First-principles data

We ran transition-state theory on rev-vdW-DF2//r²SCAN+rVV10 on the etch step *TaO + *Cl → TaOCl(g) (the Ta is an adatom, and takes Cl from the terrace) on Ta(110) with a terrace Cl density of 3.3 per nm² (simulation cell with a 1.23 nm² cross-section parallel to the surface) (remark: not checked against measurements; a higher saddle may lie on the way; the products lie above the transition state) and found that its log10 of the rate constant for crossing the barrier (in s⁻¹) at 25 °C is 7.3, its log10 of the rate constant for crossing the barrier (in s⁻¹) at 250 °C is 9.7 and its log10 of the rate constant for crossing the barrier (in s⁻¹) at 600 °C is 10.9.
When an interstitial O2 molecule in amorphous In-Ga-Zn oxide (In:Ga:Zn = 2:3:1) (at a site beside a void where it rests at charge 0 as a triplet O2 molecule, with O bonded to In at 2.56 Å, and O bonded to no metal) is calculated with DD-PBE0 (remark: a learned potential made the glass; not checked against measurements, and a related check on crystals missed; one site in one model), the (0/-2) transition level below the conduction band is 1.09 eV, the (0/-1) acceptor level below the conduction band is 0.98 eV and the (-1/-2) double acceptor level below the conduction band is 1.19 eV.
We ran optB88-vdW//rev-vdW-DF2 on C6H6 adlayer on Si-terminated Mo5Si3(110) (1.68 nm² of surface per periodic cell) (remark: not checked against measurements) and found that its integral adsorption energy per adsorbate at 4.2 nm⁻² (negative if bound) is -0.65 eV.
When the [HfF2(OH)2(H2O)2] species in an aqueous medium (six-coordinate, distorted octahedral, singlet spin state) is calculated with B3LYP-D4/C-PCM with no outer waters, the O-H bond distance (most positive H) is 0.971 Å, the zero point energy EZP is 195.5 kJ mol⁻¹ and the CN(Hf) is 6.
We ran r²SCAN+rVV10 on the reaction 1/2 N2(g) → N(surface) on N/Cu(110) with 5.6 N atoms nm⁻² adsorbed on the originally clean surface (simulation cell with a 0.72 nm² cross-section parallel to the surface) (remark: this method missed its lab check; a rebuilt layer, which a real surface needn't reach) and found that its ΔEr averaged over coverage from 0 to this value is 0.39 eV and its mean ΔE_rxn from 2.8 nm⁻² up to this coverage is 0.19 eV.
When a Ga atom (bonded to 4 O; 2.76 Å from the defect) at interstitial H (charge -1; as H on metal; nearest metals Ga at 1.5 Å, Ga at 2.8 Å, Zn at 3.0 Å, Ga at 3.1 Å and Zn at 3.7 Å) in low-density amorphous InGaZnO4 (5.24 g/cm³) is calculated with LAK on r²SCAN geometries (remark: such values missed their lab check; a learned potential made the glass; usually not the lowest form at this charge), the ⁷¹Ga C_Q is 14.3 MHz.
We ran r2SCAN meta-GGA on oxygen vacancy in amorphous In–Ga–Zn–O (In:Ga:Zn = 5:1:3) (averaged over sites) (remark: a learned potential made the glass; not checked against measurements; the RPA puts such levels lower in energy; leaves out sites that trap nothing, so probably too deep for the whole film; some of its traps are shallow in r2SCAN, and may ionise in a larger cell) and found that its (+2/0) transition level below the conduction band is -0.57 eV, its Ec − E(+2/0), both charge states taken after any downhill hop is -0.79 eV and its ε(+2/0) below the CBM, with both charge states at the same site is -0.41 eV.
When CH3N(CH3)CH2CHNCH3* → CH3N(CH3)CH2CNCH3* + H* on the Si-terminated CoSi2(111) surface is calculated with RPBE//rev-vdW-DF2, the transition-state energy relative to the adsorbed reactant is 0.46 eV and the transition-state energy relative to the gas-phase reactant is 0.11 eV.
We ran PBE0-D3(BJ)/SMD//B3LYP-D4 with 12 explicit outer waters on [Mo(H2O)6]3+ = [Mo(OH)(H2O)5]2+ + H+ (aqueous) (remark: the same calculation in ωB97M-V/SMD missed its lab check; the method's mean absolute error on like measurements is 2.2 log units) and found that its −log Ka at 25 °C is -1.2.
We ran ωB97M-V//ωB97X-D3(BJ) on gaseous AuBr2 (name: gold dibromide) (remark: a ground state's spin is unsure; the ion may have a lower form) and found that its energy change on relaxation and rearrangement of the cation after vertical ionization is -0.30 eV.
We ran r²SCAN+rVV10//rev-vdW-DF2 on the elementary step CHNH* + * → CNH* + H* on Mo(111) (remark: not checked against measurements) and found that its ΔE of reaction with adsorbates at infinite separation is -0.46 eV.
When the formation of Ir4Si5(s) + 6 SiF4(g) + 11 H2(g) + 11 CH4(g) from 4 IrF6(g) + 11 SiH3CH3(g) is calculated with rev-vdW-DF2 (remark: this method missed its lab check, putting depositions too far uphill), the electronic energy of reaction is -64.36 eV, the thermodynamic driving force as ΔG of reaction at 200 °C, each gas at 1 bar is -70.13 eV, the thermodynamic driving force as ΔG of reaction at 300 °C, each gas at 1 bar is -71.37 eV and the thermodynamic driving force as ΔG of reaction at 400 °C, each gas at 1 bar is -72.61 eV.
When H_i close to the Si(110)–SiO2 boundary (depth 1.5 Å in Si (interface 1), bonded to 2 Si in charge state +1 and to 1 Si in charge state -1) is calculated with HSE06 hybrid DFT (remark: one site in one model; a metastable level; its depth differs with its charge; this method missed its lab check), the Et − Ev (0/-1), Si is 0.71 eV, the Ec − E(0/-1), Si is 0.42 eV, the (0/-1) charge transition level above the VBM of amorphous SiO2 is 4.25 eV and the thermodynamic transition level (0/-1), energy below the conduction band minimum of amorphous SiO2 is 3.23 eV.
When the gas-phase diatomic AgCl dissociating to Ag + Cl is calculated with CCSD(T)//ωB97X-D3(BJ) (remark: not checked against measurements), the bond dissociation energy (BDE) at 0 K is 3.13 eV.
We ran transition-state theory on optB88-vdW//r²SCAN+rVV10 on the reaction [C2F3O2]* + HfCp(NMe2)3 → NMe2* + [C2F3O2]Hf(C5H5)(NMe2)2* (HfCp(NMe2)3 = (cyclopentadienyl)tris(dimethylamido)hafnium) at a full inhibitor layer of CF3COOH (bound by CF3COOH → C2O2F3* + ½ H2; 6.3 per nm²) on bare Ru(0001) (1.57 nm² cell, gas at 10 Pa) (remark: not checked against measurements; a surface atom is drawn up, over an unknown barrier; from a constrained structure, not a true saddle; its electronic state is in doubt; the adsorbed precursor is ionized, so this holds only at about one per cell; with estimated vibrations) and found that its log10 k_fwd (k_fwd in s⁻¹, adsorbed reactant) at 250 °C is -69.4.
We ran HSE06 on r²SCAN geometries on a Zn atom (bonded to 4 O; 2.75 Å from the defect) at interstitial H (charge -1; as a hydroxyl; nearest metals Zn at 2.3 Å, Zn at 2.4 Å, In at 2.5 Å, Zn at 2.8 Å and Zn at 3.1 Å) in a-InGaZnO (In:Ga:Zn = 1:1:2) (remark: such values missed their lab check; a learned potential made the glass; metals trap two of the electrons, and in HSE06 such forms are almost never as stable as charge +1) and found that its C_Q(⁶⁷Zn) is 16.5 MHz.
We ran r2SCAN meta-GGA on oxygen vacancy (V_O) in the vicinity of the HfO2/Si(001) interface (0.3 Å into the amorphous HfO2 from interface 1, the upper (001) face of Si against HfO2, total charge 0, reaction: among the atoms of the O vacancy + H2, a step that breaks Si-H, Si-H and O-Hf and forms Si-H and Si-H) (remark: one path at one site in one model; a more direct path may be much lower; only H's modes are counted, with one too many at the saddle; not checked against measurements) and found that its ZPE correction to the forward barrier (H) is -0.068 eV, its zero-point energy correction to the forward activation energy, with deuterium is -0.048 eV, its zero-point shift of the backward barrier, protium is -0.059 eV, its ΔZPE of the reverse barrier with deuterium is -0.042 eV, its zero-point energy contribution to ΔE of reaction, with hydrogen is -0.010 eV and its ZPE correction to the reaction energy (D) is -0.007 eV.
When the reaction MoOCl4* → MoOCl3* + Cl* on Si-terminated tetragonal MoSi2(112) precovered with 16.9 Si per nm² (1.24 nm² cell) is calculated with RPBE//rev-vdW-DF2 (remark: the surface itself rearranges; the layer rearranges into a lower form than its reference; the layer has a lower arrangement that the search missed; the saddle has no imaginary mode on a rigid slab; counts from the reactant's rearranged layer; the saddle is mainly another motion than the bond's breaking), the transition-state energy relative to the adsorbed reactant is 0.15 eV.
We ran rev-vdW-DF2 on a 5-layer stack of WSe2 in AbA CaC AcA CaC AbA stacking (sites lettered from the bottom, anions in capitals) (remark: not checked against measurements) and found that its VBM relative to the vacuum level above is -5.139 eV and its conduction band edge with respect to the vacuum level above the slab is -4.101 eV.
When solid Ru(C18H24) (C18H24 has SMILES CC(C)C(c1ccc[cH-]1)C([c-]1cccc1)C(C)C) (molecular solid, SG P21, 2 f.u./primitive cell) is calculated with r²SCAN+rVV10//rev-vdW-DF2 (remark: the same calculation in rev-vdW-DF2 missed its lab check on differences between like compounds), the static energy of sublimation ΔE_sub, phonons and molecular vibrations excluded is 131.1 kJ mol⁻¹ and the Δ_subH at 298 K (approximated by static Δ_subE − 2RT) is 126.1 kJ mol⁻¹.
We ran r2SCAN meta-GGA on a Ga atom (neighbours O at 1.83, 1.86, 1.86 and 1.90 Å; nearest metal Ga at 3.00 Å; 2.71 Å from the defect) at interstitial H (charge 0; as H on metal; nearest metals Zn at 1.7 Å, Ga at 1.9 Å, Ga at 2.7 Å, Zn at 2.9 Å and Ga at 2.9 Å) in amorphous Ga-Zn-O with Ga:Zn = 1:2 (remark: a learned potential made the glass; the structure isn't a minimum in HSE06; this method's Ga and In couplings were 30 to 70% too small in two measured radicals; the isotropic part lacks core polarization; this form is never the stable one in HSE06) and found that its ⁶⁹Ga isotropic hyperfine coupling constant is -25.5 MHz, its principal ⁶⁹Ga hyperfine coupling constant of smallest magnitude is -24.4 MHz, its ⁶⁹Ga hyperfine coupling Ayy (intermediate-magnitude principal value) is -25.8 MHz and its ⁶⁹Ga hyperfine principal value (largest in magnitude) is -26.3 MHz.
When an O atom (bonded to 4 In at 2.08 to 2.39 Å) in am-In2O3 (pristine, quenched model 4) is calculated with r2SCAN meta-GGA (remark: such values missed their lab check; a learned potential made the glass), the ¹⁷O C_Q is -0.87 MHz and the asymmetry parameter η of the electric field gradient tensor is 0.60.
We ran scalar-relativistic r²SCAN on an isolated neutral H–Sr atom pair (unrestricted formalism, lowest electronic state obtained) and found that its 2M_S at R = 0.35 Å is 1, its 2M_S at R = 0.4 Å is 1, its 2M_S at R = 0.45 Å is 1, its 2M_S at R = 0.5 Å is 1, its 2M_S at R = 0.6 Å is 1 and its 2M_S at R = 0.7 Å is 1.
When the gas-phase reaction AlH2Et → AlH + C2H6 is calculated with transition-state theory on ωB97M(2)//PBE0-D3(BJ) (remark: not checked against measurements), the log10(k∞/s⁻¹) at 200 °C is -16.0, the log10(k∞/s⁻¹) at 300 °C is -11.0 and the log10(k∞/s⁻¹) at 400 °C is -7.4.
When Cu on Ti's site in anatase TiO2 in I41/amd is calculated with DD-RSH-CAM (remark: this charge state isn't settled), the nearest-neighbour Cu–O distance, charge state -2 is 2.00 Å and the displacement of Cu from the lattice site in charge state -2 is 0.00 Å.
When H2O adsorbed on a full inhibitor layer of 3-hexyne (bound by hexyne → C6H9* + ½ H2; 2.8 per nm²) on clean TiN(100) surface (1.78 nm² supercell, gas pressure 10 Pa) is calculated with transition-state theory on r²SCAN+rVV10 (remark: this method missed its lab check on layers' densities and losses), the log10 of the equilibrium fractional coverage by the intact molecule at 250 °C, ignoring reactions is -1.5.
When a freestanding 1.47-nm-diameter nanowire oriented along the [100] direction of Ir-Al compound IrAl in Pm-3m (periodic Al19Ir19 cell of 38 atoms, current parallel to the wire, at 300 K) is calculated with PBEsol on rescaled r²SCAN geometries (remark: not checked against measurements), the Sharvin conductance is 15.4 G₀, the ballistic conductance normalised to cross-sectional area is 0.702 ×10¹⁵ S/m², the ballistic conductance per unit area relative to bulk is 2.05 and the conductivity normalised by its bulk value at the same constant τ is 1.68.
When the removal of one surface atom as SiBr2(g) on Si(100)-p(2×2) + 3.4 HBr/nm², adsorbed on the bare buckled-dimer surface (simulation cell with a 1.18 nm² cross-section parallel to the surface) is calculated with r²SCAN+rVV10 (remark: not checked against measurements; an upper bound), the E_removal (easiest site found, any ligands from the surface) is 6.11 eV.
When the reaction [C5HF6O2]* + MoCl5 → Cl* + [C5HF6O2]MoCl4 at a full inhibitor layer of hexafluoroacetylacetone (enol) (bound by Hhfac + NH2* → C5HO2F6* + NH3; 1.7 per nm²) on amorphous Si3N4 with 4.3 NH2 and 4.3 NH per nm² (1.16 nm² cell) is calculated with r²SCAN+rVV10 (remark: not checked against measurements; its edge-sharing tetrahedra may be unusually reactive; one patch of a glass that a learned potential made; the slab has a lower form), the E(adsorbed products) − E(separated reactants) is -0.33 eV and the ΔE_rxn (separated reactants → separated products) is -0.13 eV.
We ran DFT-LDA on the polar Pca2₁ phase of HfO2 with 6.25 cat.% Y and compensating vacancies on 1.56% of O sites ((001) growth plane, +1% biaxial strain, disorder represented by a single quasi-random Hf30Y2O63 supercell) (remark: not checked against measurements) and found that its lattice constant a is 5.246 Å, its unit-cell dimension along the b axis is 5.042 Å and its unit-cell edge c is 4.993 Å.
We ran r2SCAN meta-GGA on ceria in Fm-3m (CaF2-type, under uniaxial tensile stress along [111]) and found that its true stress at 15% tensile strain is 11.5 GPa, its true stress at 17.5% tensile strain is 11.4 GPa and its true stress at 20% tensile strain is 11.1 GPa.
When the reaction O-SiH2(NEt2)* + OH → O-SiH(NEt2)* + H2O (hydrogen abstraction by a radical; following O-H* + SiH2(NEt2)2 → O-SiH2(NEt2)* + HNEt2; the grafted Si is bonded to one O of the surface) on low-cristobalite SiO2(101) carrying 4.9 single (Q³) SiOH groups per 100 Å² (calculated in a cell of 1.63 square nanometers) is calculated with HSE06-D3(BJ)//r²SCAN+rVV10 with a CCSD(T) cluster correction (remark: not checked against measurements), the ΔE_rxn (separated reactants → separated products) is -1.11 eV, the reaction energy ΔE from non-interacting reactants to adsorbed products, desorption not included is -1.67 eV and the ΔE_des (gaseous product) is 0.57 eV.